Calculated properties

r2SCAN+rVV10 predicts that RbFeSe2 [C2/c] (at 300 K) has a median free path (heat carriers) of 6.9 nm, a median speed (heat carriers) of 1.6 km/s and a median lifetime (heat carriers) of 4.2 ps.